According to r²SCAN, the (010) facet of V3S4 (trivanadium tetrasulfide) [C2/m, monoclinic] (thickness t = 6.4 Å) (remark: not the ground state) has a net moment of 1.00 μB/atom.